Within DFT (PBEsol), the (100) surface of Sc<sub>2</sub>CuGa<sub>2</sub> (P4/mbm) (6.4 Å film) is found to have a density of electronic states g(E) within roughly 0.2 eV on either side of the Fermi level of 0.979 states/eV per atom. The (110) surface of AgCu<sub>5</sub> (Amm2) (5.5 Å film) was studied in DFT (PBEsol) (remark: doubtful), where its density of electronic states g(E) within roughly 0.2 eV on either side of the Fermi level equals 0.329 states/eV per atom. Within r2SCAN meta-GGA, a thin film exposing the (10-10) face of Fe<sub>6</sub>Co<sub>5</sub>Ni (about 10 Å thick ({211} on the underlying cubic axes), with Ru for the outermost Fe) (remark: doubtful: this method may have relaxed the cell to another structure than the given one) is found to have a density of electronic states g(E) within roughly 0.2 eV on either side of the Fermi level of 0.641 states/eV per atom, a spin polarization near the Fermi level of -55.52 % and a highest spin magnetic moment among all atomic sites of 3.096 μ_B. The (10-10) surface of CoGa<sub>2</sub>Al<sub>6</sub> (P-62m) (17.8 Å film) was studied in OFR2, where its density of electronic states g(E) within roughly 0.2 eV on either side of the Fermi level equals 0.324 states/eV per atom. The (0001) surface of Pt6Zn8Al (R-3) (10.3 Å film) was studied in DFT (PBEsol), where its density of electronic states g(E) within roughly 0.2 eV on either side of the Fermi level equals 0.408 states/eV per atom. The (10-10) surface of YAu<sub>4</sub>Zn<sub>3</sub> (R-3m) (5.1 Å film) was studied in HSE06 hybrid DFT, where its density of electronic states g(E) within roughly 0.2 eV on either side of the Fermi level equals 0.405 states/eV per atom. The (110) surface of Ti<sub>2</sub>NbRh<sub>3</sub> (P4/mmm) (8.2 Å film) was studied in DFT-LDA, where its density of electronic states g(E) within roughly 0.2 eV on either side of the Fermi level equals 0.912 states/eV per atom. YbZnSn (P6<sub>3</sub>mc) was studied in r2SCAN meta-GGA (remark: doubtful), where its density of electronic states g(E) within roughly 0.2 eV on either side of the Fermi level equals 1.704 states/eV per atom. Within HSE06 hybrid DFT, the (10-10) surface of ZrPtSi (P6<sub>3</sub>mc) (3.6 Å film) is found to have a density of electronic states g(E) within roughly 0.2 eV on either side of the Fermi level of 0.956 states/eV per atom. The (001) surface of CaIr<sub>4</sub>Si<sub>2</sub> (P4<sub>2</sub>/mnm) (9.6 Å film) was studied in DFT (PBEsol), where its density of electronic states g(E) within roughly 0.2 eV on either side of the Fermi level equals 0.768 states/eV per atom. The (100) surface of PdAu2In (I-4m2) (6.2 Å film) was studied in r2SCAN meta-GGA (remark: doubtful), where its density of electronic states g(E) within roughly 0.2 eV on either side of the Fermi level equals 0.419 states/eV per atom. The (100) surface of Ti<sub>2</sub>Co (I4/mcm) (11.6 Å film) was studied in r2SCAN meta-GGA, where its density of electronic states g(E) within roughly 0.2 eV on either side of the Fermi level equals 1.192 states/eV per atom. Within DFT (PBEsol), the (100) surface of Nb<sub>2</sub>Au (P4/nmm) (5.0 Å film) is found to have a density of electronic states g(E) within roughly 0.2 eV on either side of the Fermi level of 0.786 states/eV per atom. A thin film exposing the (0001) face of Rh<sub>2</sub>In<sub>3</sub> (about 11 Å thick, with Cd for the outermost In) was studied in HSE06 hybrid DFT, where its density of electronic states g(E) within roughly 0.2 eV on either side of the Fermi level equals 0.439 states/eV per atom. The (111) surface of Sc6In2N (Fm-3m) (10.3 Å film) was studied in HSE06 hybrid DFT, where its density of electronic states g(E) within roughly 0.2 eV on either side of the Fermi level equals 0.728 states/eV per atom. CoPt<sub>2</sub>Al<sub>4</sub> (R-3m) was studied in DFT (PBEsol) (remark: doubtful: the average over energy may be far from the value at the Fermi level itself, and can even change the other way), where its density of electronic states g(E) within roughly 0.2 eV on either side of the Fermi level equals 0.184 states/eV per atom.